Simulation summary

r²SCANh gives rhombohedral LiGeNO [R3m] a calculated band gap of 3.83 eV. r²SCAN-L gives TiHfZn4 [F-43m] a net spin moment of 0.40 μB/atom.